Calculated properties

r2SCAN ΔSCF on r2SCAN+rVV10 geometries predicts that a C atom (in CH3Al; bonded to 3 H and Al) of reacted AlHMe2 (split into CH3Al (on F) and CH4 (with no bond to the surface)) on fluorinated monoclinic HfO2(-111), with 18.3 F per nm² (coverage 0.76 per nm²) (remark: its lab check passed, but had no case like this; the surface is metastable, as it has a lower form; other products may be lower) has a C 1s binding energy (referenced to the vacuum level of the adsorbate-free surface, calibrated to one measured line) of 290.76 eV.
PBEsol ΔSCF on r2SCAN+rVV10 geometries gives a surface C atom (bonded to 3 H, and to Si of the adsorbate; 2.0 Å below the adsorbate-free surface's top heavy atom) beside reacted SiF2 (turned into CH3F2Si (with CH3 from the slab, on Si)) on α-cristobalite SiO2(101) with 2.4 OSiMe3 and 2.4 OH per nm² (coverage 0.61 per nm²) (remark: its lab check passed, but had no case like this; one of several forms of this termination; other products may be lower) a C 1s binding energy (referenced to the vacuum level of the adsorbate-free surface, calibrated to one measured line) of 288.96 eV.
RPBE ΔSCF on r2SCAN+rVV10 geometries predicts that a C atom (bonded to 2 H, C and S) of intact adsorbed EtSH on Pd(111) (clean surface) (surface coverage 0.95 nm⁻²) (remark: its lab check passed, but had no case like this) has a BE(C 1s) relative to the Fermi edge with single-line experimental calibration of 284.93 eV.
RPBE ΔSCF on r2SCAN+rVV10 geometries gives a C atom (bonded to 3 H and C; one of 2 alike) of intact adsorbed SiH3(NEt2) on Ru(0001), with a full layer of H in fcc hollows (coverage 0.99 per nm²) (remark: its lab check passed, but had no case like this; the hole is probably overscreened in this small cell) a BE(C 1s) relative to the Fermi edge with single-line experimental calibration of 284.87 eV.
PBEsol ΔSCF on r2SCAN+rVV10 geometries predicts that a C atom (bonded to H and 2 C, and to 2 Mo of the surface; C-C 1.48 to 1.52 Å, C-surface Mo 2.24 to 2.61 Å) of intact adsorbed CoCp2 on Mo(110) (clean surface) (surface coverage 0.89 nm⁻²) (remark: its lab check passed, but had no case like this; partly dissociated, with a bond stretched by over 18%) has a BE(C 1s) relative to the Fermi edge with single-line experimental calibration of 284.23 eV.
r2SCAN ΔSCF on r2SCAN+rVV10 geometries predicts that a C atom (in a molecule with no bond to the surface; bonded to H, C and 2 Co) of intact adsorbed dicobalt hexacarbonyl tert-butylacetylene on (0001) surface of β-Si3N4 with NH2 and NH coverages of 6.0 and 6.0 nm⁻² (surface coverage 0.67 nm⁻²) (remark: its lab check passed, but had no case like this; less sure, as electrons probably drifted into a level that the hole pulls down) has a C 1s binding energy (referenced to the vacuum level of the adsorbate-free surface, calibrated to one measured line) of 289.04 eV.
HSE06 ΔSCF on r2SCAN+rVV10 geometries gives a C atom (in CH2; bonded to 2 H, and to 2 Si of the surface) of reacted CH2 (inserted into a surface Si-Si bond) on Si(100)-(2×1), with one OH and one H on each dimer, and every OH on the same side of the row (coverage 0.85 per nm²) (remark: the surface is metastable, as it has a lower form; other products may be lower) a C 1s binding energy (referenced to the vacuum level of the adsorbate-free surface, calibrated to one measured line) of 288.13 eV.
r2SCAN ΔSCF on r2SCAN+rVV10 geometries gives a C atom (bonded to 2 H, N and C; one of 2 alike) of intact adsorbed HNEt2 on bare α-Al2O3(0001) (coverage 0.73 per nm²) a C 1s binding energy (referenced to the vacuum level of the adsorbate-free surface, calibrated to one measured line) of 291.54 eV.
PBEsol ΔSCF on r2SCAN+rVV10 geometries predicts that a C atom (bonded to 3 H and C) of intact adsorbed EtCOOH on TiO2(101) (anatase, clean surface) (surface coverage 0.86 nm⁻²) has a C 1s binding energy (referenced to the vacuum level of the adsorbate-free surface, calibrated to one measured line) of 290.45 eV.
HSE06 ΔSCF on r2SCAN+rVV10 geometries gives a C atom (in C2H5; bonded to 3 H and C) of reacted ZnEt2 (split into C2H5Zn (on Cu and O) and C2H5O (with O from the slab, with no bond to the surface)) on clean (111)-oriented Cu2O surface (surface coverage 0.81 nm⁻²) (remark: its lab check passed, but had no case like this; another termination may be more stable; the surface is metastable, as it has a lower form; includes a rearrangement of the slab; other products may be lower) a C 1s binding energy (referenced to the vacuum level of the adsorbate-free surface, calibrated to one measured line) of 290.48 eV.
HSE06 ΔSCF on r2SCAN+rVV10 geometries predicts that a C atom (in C4H10AlO; bonded to 3 H and Al) of the adsorbed product of the step O-H* + AlMe2(OiPr) → O-AlMe(OiPr)* + CH4 on hydroxylated wurtzite ZnO(10-10), with 3.0 terminal OH, 3.0 bridging OH and 3.0 H2O per nm² of surface (surface coverage 0.75 nm⁻²) (remark: its lab check passed, but had no case like this; the product may have lower forms) has a C 1s binding energy (referenced to the vacuum level of the adsorbate-free surface, calibrated to one measured line) of 288.38 eV.
RPBE ΔSCF on r2SCAN+rVV10 geometries gives a C atom (bonded to H, 2 C and Ir; one of 5 alike) of intact adsorbed (1,5-cyclooctadiene)(ethylcyclopentadienyl)iridium on Ir(111) (clean surface) (surface coverage 0.63 nm⁻²) (remark: its lab check passed, but had no case like this; partly dissociated, with a bond stretched by over 18%) a BE(C 1s) relative to the Fermi edge with single-line experimental calibration of 283.53 eV.